zinc blende SiGe (F-43m, no. 216), pair made of a missing Si atom and a H interstitial defect, an ordered alloy, charge 0, spin 1/2, about Cs symmetry, nucleus: Ge with 3 Si at 2.40 to 2.50 Å and 1 H at 2.75 Å, 3.71 Å from the atom with the most spin, mean of 2 alike by DD-PBE0 on HSE06 geometries (remark: rough, as it's sensitive to the k-mesh; the isotropic part lacks core polarization) → ⁷³Ge isotropic HF parameter a -22.2 MHz, ⁷³Ge dipolar hyperfine constant T (A∥ = a_iso + 2T) -1.42 MHz
wurtzite AlN with Mg on 8.33% of the cation sites and Ti on 8.33% of the cation sites, (0001) film at -2% biaxial strain, one quasi-random Al40Mg4Ti4N48 cell by DFT-r2SCAN (remark: the same calculation in r2SCAN+rVV10 missed its lab check) → k_t² 5.0 %
bare copper(111), HfCl4 adsorbed on a full inhibitor layer of acetylacetone (enol) (bound by Hacac → C5H7O2* + ½ H2; 2.7 per nm²), less one molecule per cell,, A = 1.48 nm², P = 10 Pa by transition-state theory on rev-vdW-DF2//r²SCAN+rVV10 (remark: not checked against measurements; its electronic state is in doubt; the inhibitors move aside, over an unknown barrier; with estimated vibrations) → common logarithm of the fraction of sites occupied by the intact molecule at equilibrium at 250 °C, disregarding reactions 0.0
clean (111) surface of rhodium, O atom (bonded to S) of intact adsorbed SO2, at a coverage of 1.01/nm² by r²SCAN+rVV10 → bonded O–S distance 1.45 Å, vertical distance above the highest heavy atom of the adsorbate-free surface 3.0 Å
gas-phase reaction P(OtBu)3 → P(OH)(OtBu)2 + Me2C=CH2 by transition-state theory on CCSD(T)//PBE0-D3(BJ) (remark: not checked against measurements) → common logarithm of the unimolecular rate coefficient in the high-pressure limit (s⁻¹), 200 °C -10.4, common logarithm of the unimolecular rate coefficient in the high-pressure limit (s⁻¹), 300 °C -6.1, common logarithm of the unimolecular rate coefficient in the high-pressure limit (s⁻¹), 400 °C -3.1
one added water molecule (whole or as two hydroxyls) in amorphous In-Ga oxide (In:Ga = 1:5), at a site beside a void where it rests at charge 0 as two hydroxyls, with O bonded to Ga at 1.88 Å, Ga at 1.90 Å, and O bonded to Ga at 1.96 Å, Ga at 2.10 Å, Fermi level at the conduction band minimum, against water vapour by HSE06 (relaxed in HSE06) (remark: a learned potential made the glass; not checked against measurements, and a related check on crystals missed; without dispersion; one site in one model) → formation energy at charge 0 -0.92 eV
single Cu adatom on Mo(110) with Mn in a quarter of its top layer by transition-state theory on PBEsol (remark: not checked against measurements; the added element's arrangement is assumed) → Γ_hop per path in the easiest direction at 25 °C 250000 s⁻¹, Γ_hop per path in the easiest direction at 100 °C 6.2e+06 s⁻¹, Γ_hop per path in the easiest direction at 250 °C 2.4e+08 s⁻¹, Γ_hop per path in the easiest direction at 400 °C 1.8e+09 s⁻¹
interstitial H in amorphous In-Ga oxide (In:Ga = 2:1), 180-atom sample no. 5 by DD-PBE0 + transition-state theory with r²SCAN prefactors (remark: a learned potential made the glass; the activation energy is too high, to judge by measurements) → activation energy of the defect's diffusivity at charge +1, 100 to 400 °C 1.18 eV, log10 of the Arrhenius prefactor of the diffusivity in cm²/s for charge +1 between 100 and 400 °C -1.7
2-cation-layer brookite TiO2(001) slab in vacuum, indexed with a = 9.2 Å, b = 5.4 Å, c = 5.1 Å, no adsorbates by r²SCAN on r²SCAN+rVV10 geometries (remark: not checked against measurements; the film left that phase as it relaxed, and what it became depends on the search; these methods wrongly put other TiO2 phases below rutile) → excess energy over the rutile-type (P42/mnm) bulk crystal 528.2 meV per cation
Hf(NMe2)4 adsorbed on bare hexagonal La2O3(0001), 0.83 intact molecules per nm² by r²SCAN+rVV10 → net QTAIM charge of the adsorbate -0.05 e, ΔE_vac on adsorption -0.04 eV
amorphous In-Ga-Zn oxide (In:Ga:Zn = 3:1:1), O atom (bonded to 2 In, 1 Ga and 1 Zn; 2.62 Å from the defect) at interstitial H (charge +1; as a hydroxyl; nearest metals Ga at 2.5 Å, Zn at 2.6 Å, In at 2.7 Å, In at 2.9 Å and In at 3.1 Å) by DFT-r2SCAN (remark: such values missed their lab check; a learned potential made the glass) → ¹⁷O quadrupolar coupling constant C_Q -2.96 MHz, electric field gradient asymmetry parameter 0.65
zinc blende BP (F-43m, no. 216) by rev-vdW-DF2 (remark: on a k-mesh that can miss the band edges) → calculated bandgap energy 1.3 eV; vs observed: band gap = 2.1 eV
InGaZnO4 in the amorphous phase, Zn atom (bonded to 4 O and 1 H; to 5 O without the defect; 1.75 Å from the defect) at an O vacancy holding one H (charge -1; as H on metal; the missing O was bonded to 1 In, 1 Ga and 1 Zn; nearest metals In at 1.5 Å, Ga at 1.6 Å, Ga at 2.6 Å, Ga at 3.5 Å and Ga at 3.6 Å) by DFT-r2SCAN (remark: such values missed their lab check; a learned potential made the glass; the structure isn't a minimum in HSE06; metals trap two of the electrons, and in HSE06 such forms are almost never as stable as charge +1) → C_Q (e²qQ/h) of ⁶⁷Zn 7.3 MHz, electric field gradient asymmetry parameter 0.58
In-Ga-Zn oxide (amorphous, 1:1:4 metal atomic ratio), Zn atom (with a share of the trapped electrons; neighbours O at 2.03, 2.03 and 2.04 Å; nearest metal Zn at 2.67 Å; 1.66 Å from the defect) at an O vacancy holding one H (charge -1; as H on metal; the missing O was bonded to 1 Ga and 2 Zn; nearest metals Zn at 1.6 Å, Zn at 1.7 Å, Zn at 2.1 Å, Zn at 2.2 Å and Zn at 3.3 Å) by DFT-r2SCAN (remark: a learned potential made the glass; it may ionize in a larger cell; metals trap two of the electrons, and in HSE06 such forms are almost never as stable as charge +1; includes a lasting rearrangement of the glass) → increase in s-electron count within the atomic sphere relative to the same atom without the defect 0.05
Sn-substituted ZrO2 (monoclinic, P21/c) with a Sn cation fraction of 25%, cell and ions relaxed to zero stress, single Zr24Sn8O64 SQS cell by r²SCAN+rVV10 (remark: not checked against measurements) → minimum pseudocubic lattice parameter 5.117 Å, intermediate axis length of the pseudocubic unit cell 5.147 Å, longest edge of the pseudocubic cell 5.402 Å
a-GaZnO (Ga:Zn = 1:2), Ga atom (bonded to 4 O; 3.16 Å from the defect) at an O vacancy holding two H (charge 0; as two H on metals; the missing O was bonded to 2 Ga and 1 Zn; nearest metals Ga at 1.8 Å, Zn at 2.0 Å, Zn at 2.5 Å, Zn at 2.6 Å and Zn at 3.5 Å) by LAK on r²SCAN geometries (remark: such values missed their lab check; a learned potential made the glass; includes a lasting rearrangement of the glass) → NQCC C_Q for Ga-71 15.0 MHz